First-principles data

We ran DFT-r2SCAN on Sr5InAl8 [R-3m] and found that its reflectance (450 nm) is 59 %, its reflectance (550 nm) is 57 %, its reflectance (633 nm) is 53 % and its reflectance (650 nm) is 53 %.
When La3YO6 [R-3, no. 148] is calculated with DFT-r2SCAN, the electrons per atom (filled shells, La 5d) is 1.2, the band centre from the valence band top (filled shells, La 5d) is -1.59 eV, the electrons per atom (filled shells, La 4f) is 0.2, the band centre from the valence band top (filled shells, La 4f) is -0.83 eV, the electrons per atom (filled shells, Y 4d) is 1.2 and the band centre from the valence band top (filled shells, Y 4d) is -1.63 eV.
We ran r²SCAN+rVV10 on Y6As5 [C2/m, no. 12] and found that its resistivity times mean free path along worst axis is 46.3 ×10⁻¹⁶ Ω m².
We ran r²SCAN+rVV10 on C11H11N5O7 [P-1, no. 2] and found that its formation energy is -0.16 eV per atom.
When KAgY2F8 [Pmmm, no. 47] is calculated with DFT-r2SCAN, the field gradient Vzz (Y) is 3.07 ×10²¹ V/m² and the field gradient's asymmetry (Y) is 0.07.
When cubic RbClO4 [F-43m, no. 216] is calculated with DFT-r2SCAN, the distance to the next valence band is 0.00 eV.
When Pd6AuSn [C2/m, no. 12] is calculated with DFT-r2SCAN, the electrons per atom (filled shells, Pd 4d) is 9.4, the band centre from the Fermi level (filled shells, Pd 4d) is -2.44 eV, the electrons per atom (filled shells, Au 5d) is 9.7, the band centre from the Fermi level (filled shells, Au 5d) is -4.05 eV, the electrons per atom (filled shells, Sn 5s) is 1.3 and the band centre from the Fermi level (filled shells, Sn 5s) is -8.23 eV.
When Ca2UMoO6 [R3, no. 146] is calculated with r²SCAN+U, the mean Bader charge (Ca) is 1.59 e, the mean Bader charge (U) is 2.75 e, the mean Bader charge (Mo) is 1.99 e and the mean Bader charge (O) is -1.32 e.